Simulation summary

[r2SCAN+rVV10 with HSE06 band edges] P41212 TeO2(110) on R-3m YOF(0001): VBO (film − the substrate) = 0.531 eV, CBO (film − the substrate) = -2.00 eV
[r2SCAN+rVV10 with HSE06 band edges] antimonene monolayer supported on Td-WTe2 (remark: this method failed a lab check: a barrier's change between two contacts, against spectra): Schottky barrier height for electrons = 1.32 eV, Schottky barrier height for holes = 0.152 eV
[r2SCAN meta-GGA] YFe4Si2 (110) in Pnnm: surface energy per unit area = 1.87 J/m²
[r2SCAN+rVV10 with HSE06 band edges] W(110) on baddeleyite-structured ZrO2(111): Schottky barrier height for electrons = 1.34 eV
[r2SCAN+rVV10] I4/mmm MoSi2(101) on Pbcn Mo2C(101): W_sep = 3.93 J/m², closest atomic contact across the interface = 1.94 Å, ΔΦ (film relative to the substrate) = 1.03 eV
[r2SCAN+rVV10 with HSE06 band edges] Fm-3m MgO(100) on P42/ncm AuI(001): VBO (film − the substrate) = -1.45 eV, CBO (film − the substrate) = 3.15 eV
[r2SCAN meta-GGA] CaGa4O7 (111) in C2/c: surface energy per unit area = 1.09 J/m²
[r2SCAN+rVV10] tetragonal CuInSe2(103) covered by monoclinic ZrSe3(001): W_sep = 0.233 J/m², closest atomic contact across the interface = 2.39 Å, interface dipole = -0.282 eV
[r2SCAN+rVV10] vertical LaOI/MoS2 heterostructure of monolayers: binding energy per unit area = 13.0 meV Å⁻², interlayer distance d = 3.61 Å, interface dipole = -0.0949 eV
[r2SCAN+rVV10] hexagonal MoSe2(0001) covered by tetragonal W2B(001) (remark: this method failed a lab check: work of separation): W_sep = 1.63 J/m²
[r2SCAN+rVV10 with HSE06 band edges] Pmc21 AlGaN2(100) [wurtzite (11-20)] on Fm-3m MgS(100): VBO (film − the substrate) = -0.00584 eV, CBO (film − the substrate) = 0.548 eV
[r2SCAN+rVV10] B1 LiF(100) covered by monoclinic Gd3BiO3(100): W_sep = 0.511 J/m², closest atomic contact across the interface = 1.87 Å, interface dipole = 1.56 eV
[r2SCAN+rVV10] Pnma NiGe(001) on F-43m CdTe(100) (remark: this method failed a lab check: work of separation): W_sep = 1.13 J/m²
[r2SCAN+rVV10] rhombohedral MoS2(0001) covered by hexagonal BN(0001): W_sep = 0.368 J/m², closest atomic contact across the interface = 3.32 Å, interface dipole = -0.207 eV
[r2SCAN meta-GGA] TaVB in P42/mnm: calculated energy band gap = 0.00 eV
[r2SCAN meta-GGA] V on InP(110): interface energy per unit area = -0.752 J/m²
[r2SCAN meta-GGA] Nb4V2Si5 in Ibam: line resistivity at 8 nm linewidth and 300 K (square cross-section, r2SCAN) = 70.9 μΩ·cm
[r2SCAN+rVV10 with HSE06 band edges] P42/mnm RuO2(110) on Pmn21 Cu2CdSiS4(010) (remark: this method failed a lab check: a barrier's change between two metals on one substrate): Schottky barrier height for electrons = 1.54 eV, Schottky barrier height for holes = 0.818 eV
[r2SCAN+rVV10 with HSE06 band edges] hexagonal Tb(0001)/rhombohedral Bi2Se3(0001) interface (remark: this method failed a lab check: a barrier's change between two metals on one substrate; 4f levels left out): Schottky barrier height for holes = 1.03 eV
[r2SCAN+rVV10 with HSE06 band edges] tetragonal CuInS2(101)/cubic BaO(100) heterointerface: VBO (film − the substrate) = -0.239 eV, CBO (film − the substrate) = -2.28 eV
[r2SCAN+rVV10 with HSE06 band edges] P63/mmc MoTe2(0001) on Amm2 La4O4Se3(110): VBO (film − the substrate) = -0.189 eV, CBO (film − the substrate) = -1.21 eV
[r2SCAN+rVV10] cubic InP(111)B covered by hexagonal MoS2(0001): W_sep = 0.240 J/m², closest atomic contact across the interface = 3.28 Å, interface dipole = -0.0948 eV
[r2SCAN meta-GGA] B2 YRh: magnetic moment per atom = 0.00 μ_B/atom
[HSE06 + spin-orbit coupling] Ga0.8125Al0.1875N/In0.0625Al0.375Ga0.5625N heterojunction, (0001) orientation, at the in-plane lattice constant of Ga0.8125Al0.1875N (remark: this method failed a lab check: barrier for holes): VBO (first layer − the second layer) = 0.0510 eV